Simulation summary

1. SrHg (100) [Pm-3m] on an InP (100) [F-43m] substrate: r²SCAN+rVV10 with HSE06 band edges (remark: this method failed a lab check: a barrier's change between two metals on one substrate) Schottky barrier to the conduction band 0.12 eV, Schottky barrier to the valence band 1.26 eV